[DFT-HSE06] TiSSe, 2D form, in the SnSSe lattice: calculated smallest direct gap = 1.145 eV
[GFN1-xTB (tight binding)] ZrSi4GeN8 (I-4), -1.6% biaxial strain in the (001) plane: electron effective mass = 3.58 m_0